{"formula": "trigonal InGaTeO6", "sg": "P-31c", "xc": "r2SCAN", "unsigned quadrupole coupling constant (QCC) of O [MHz]": 6.93, "highest zero-field quadrupole resonance frequency of the O nuclei [MHz]": 1.88}
{"formula": "tetragonal Ag2AuAsS4", "sg": "I-4", "xc": "r2SCAN", "unsigned quadrupole coupling constant (QCC) of S [MHz]": 32.1, "highest zero-field quadrupole resonance frequency of the S nuclei [MHz]": 16.2}
{"formula": "orthorhombic MoCrMn", "sg": "Imma", "xc": "r2SCAN", "unsigned quadrupole coupling constant (QCC) of Cr [MHz]": 6.47, "highest zero-field quadrupole resonance frequency of the Cr nuclei [MHz]": 3.43, "electric field gradient V_zz at Mn [×10²¹ V/m²]": 1.05, "EFG asymmetry (Mn)": 0.78, "unsigned quadrupole coupling constant (QCC) of Mn [MHz]": 8.41, "highest zero-field quadrupole resonance frequency of the Mn nuclei [MHz]": 2.31}
{"formula": "orthorhombic Mg2ZrZn", "sg": "Pmmm", "xc": "r2SCAN", "unsigned quadrupole coupling constant (QCC) of Zn [MHz]": 12.3, "highest zero-field quadrupole resonance frequency of the Zn nuclei [MHz]": 3.31}
{"formula": "monoclinic Cs2Zn(SO4)2·6H2O", "sg": "P21/c", "xc": "r2SCAN", "unsigned quadrupole coupling constant (QCC) of Zn [MHz]": 8.42, "highest zero-field quadrupole resonance frequency of the Zn nuclei [MHz]": 2.35, "electric field gradient V_zz at S [×10²¹ V/m²]": -0.64, "EFG asymmetry (S)": 0.88, "unsigned quadrupole coupling constant (QCC) of S [MHz]": 1.07, "highest zero-field quadrupole resonance frequency of the S nuclei [MHz]": 0.601}
{"formula": "tetragonal LaCoNiGe2", "sg": "I-4m2", "xc": "r2SCAN", "unsigned quadrupole coupling constant (QCC) of Co [MHz]": 29.1, "highest zero-field quadrupole resonance frequency of the Co nuclei [MHz]": 6.23, "electric field gradient V_zz at Ni [×10²¹ V/m²]": -2.40, "EFG asymmetry (Ni)": 0.00, "unsigned quadrupole coupling constant (QCC) of Ni [MHz]": 9.41, "highest zero-field quadrupole resonance frequency of the Ni nuclei [MHz]": 4.70}
{"formula": "moskvinite KNa2YSi6O15", "xc": "r2SCAN", "unsigned quadrupole coupling constant (QCC) of Na [MHz]": 2.86, "highest zero-field quadrupole resonance frequency of the Na nuclei [MHz]": 1.55, "electric field gradient V_zz at Y [×10²¹ V/m²]": 3.31, "EFG asymmetry (Y)": 0.46}
{"formula": "tetragonal Nb2VRh", "sg": "P42/mmc", "xc": "r2SCAN", "unsigned quadrupole coupling constant (QCC) of V [MHz]": 0.192, "highest zero-field quadrupole resonance frequency of the V nuclei [MHz]": 0.041, "electric field gradient V_zz at Rh [×10²¹ V/m²]": 1.93, "EFG asymmetry (Rh)": 0.69}
{"formula": "tetragonal SrMg2Ag4", "sg": "I4/mmm", "xc": "r2SCAN", "unsigned quadrupole coupling constant (QCC) of Mg [MHz]": 0.199, "highest zero-field quadrupole resonance frequency of the Mg nuclei [MHz]": 0.060, "electric field gradient V_zz at Ag [×10²¹ V/m²]": 6.11, "EFG asymmetry (Ag)": 0.79}
{"formula": "Au6GaBi", "sg": "P4/mmm", "xc": "r2SCAN", "unsigned quadrupole coupling constant (QCC) of Bi [MHz]": 212, "highest zero-field quadrupole resonance frequency of the Bi nuclei [MHz]": 35.4}
{"formula": "orthorhombic La2RuCu", "sg": "Amm2", "xc": "r2SCAN", "unsigned quadrupole coupling constant (QCC) of Cu [MHz]": 25.3, "highest zero-field quadrupole resonance frequency of the Cu nuclei [MHz]": 13.8}
{"formula": "ZrNb2P", "sg": "Cmcm", "xc": "r2SCAN", "unsigned quadrupole coupling constant (QCC) of Nb [MHz]": 33.2, "highest zero-field quadrupole resonance frequency of the Nb nuclei [MHz]": 5.12, "electric field gradient V_zz at P [×10²¹ V/m²]": 1.17, "EFG asymmetry (P)": 0.04}
{"formula": "orthorhombic SrCuGa2", "sg": "Cmcm", "xc": "r2SCAN", "unsigned quadrupole coupling constant (QCC) of Cu [MHz]": 10.1, "highest zero-field quadrupole resonance frequency of the Cu nuclei [MHz]": 5.70, "electric field gradient V_zz at Ga [×10²¹ V/m²]": 5.29, "EFG asymmetry (Ga)": 0.52, "unsigned quadrupole coupling constant (QCC) of Ga [MHz]": 21.9, "highest zero-field quadrupole resonance frequency of the Ga nuclei [MHz]": 11.4}
{"formula": "GaIrS", "sg": "Pmn21", "xc": "r2SCAN", "unsigned quadrupole coupling constant (QCC) of S [MHz]": 14.8, "highest zero-field quadrupole resonance frequency of the S nuclei [MHz]": 7.45}
{"formula": "rhombohedral SrMnF6", "sg": "R-3m", "xc": "r²SCAN+U", "unsigned quadrupole coupling constant (QCC) of Mn [MHz]": 4.07, "highest zero-field quadrupole resonance frequency of the Mn nuclei [MHz]": 1.22, "electric field gradient V_zz at F [×10²¹ V/m²]": 13.4, "EFG asymmetry (F)": 0.34}
{"formula": "monoclinic SrCu(OH)4·H2O", "sg": "P2/c", "xc": "r²SCAN+U", "unsigned quadrupole coupling constant (QCC) of Cu [MHz]": 35.3, "highest zero-field quadrupole resonance frequency of the Cu nuclei [MHz]": 17.8}
{"formula": "triclinic Cs2Mg(H2P2O7)2·2H2O", "sg": "P-1", "xc": "r2SCAN", "unsigned quadrupole coupling constant (QCC) of Mg [MHz]": 2.97, "highest zero-field quadrupole resonance frequency of the Mg nuclei [MHz]": 0.886}
{"formula": "CsBeGaI4", "sg": "P21/m", "xc": "r²SCAN+rVV10", "unsigned quadrupole coupling constant (QCC) of Be [MHz]": 0.035, "highest zero-field quadrupole resonance frequency of the Be nuclei [MHz]": 0.018, "electric field gradient V_zz at Ga [×10²¹ V/m²]": -2.34, "EFG asymmetry (Ga)": 0.93, "unsigned quadrupole coupling constant (QCC) of Ga [MHz]": 9.65, "highest zero-field quadrupole resonance frequency of the Ga nuclei [MHz]": 5.47}
{"formula": "hexagonal VMnB4", "sg": "P6/mmm", "xc": "r2SCAN", "unsigned quadrupole coupling constant (QCC) of Mn [MHz]": 19.6, "highest zero-field quadrupole resonance frequency of the Mn nuclei [MHz]": 5.87, "electric field gradient V_zz at B [×10²¹ V/m²]": 0.66, "EFG asymmetry (B)": 0.00, "unsigned quadrupole coupling constant (QCC) of B [MHz]": 0.651, "highest zero-field quadrupole resonance frequency of the B nuclei [MHz]": 0.326}
{"formula": "hexagonal CaLaAg", "sg": "P-62m", "xc": "r2SCAN", "unsigned quadrupole coupling constant (QCC) of La [MHz]": 17.2, "highest zero-field quadrupole resonance frequency of the La nuclei [MHz]": 3.29}
{"formula": "LiMn(CO3)(SO4)", "sg": "P21", "xc": "r²SCAN+U", "unsigned quadrupole coupling constant (QCC) of Mn [MHz]": 29.5, "highest zero-field quadrupole resonance frequency of the Mn nuclei [MHz]": 7.93, "electric field gradient V_zz at C [×10²¹ V/m²]": 2.75, "EFG asymmetry (C)": 0.63, "electric field gradient V_zz at S [×10²¹ V/m²]": -2.61, "EFG asymmetry (S)": 0.60}
{"formula": "cubic Mg3Ni2Zn", "sg": "Fd-3m", "xc": "r2SCAN", "unsigned quadrupole coupling constant (QCC) of Ni [MHz]": 4.67, "highest zero-field quadrupole resonance frequency of the Ni nuclei [MHz]": 2.33, "electric field gradient V_zz at Zn [×10²¹ V/m²]": -4.77, "EFG asymmetry (Zn)": 0.00, "unsigned quadrupole coupling constant (QCC) of Zn [MHz]": 14.1, "highest zero-field quadrupole resonance frequency of the Zn nuclei [MHz]": 4.22}
{"formula": "Mn2Pd9Al", "sg": "P4/mmm", "xc": "r2SCAN", "unsigned quadrupole coupling constant (QCC) of Al [MHz]": 0.886, "highest zero-field quadrupole resonance frequency of the Al nuclei [MHz]": 0.266}
{"formula": "tetragonal Ba2CaB18", "sg": "P4/mmm", "xc": "r2SCAN", "unsigned quadrupole coupling constant (QCC) of Ca [MHz]": 0.065, "highest zero-field quadrupole resonance frequency of the Ca nuclei [MHz]": 0.014}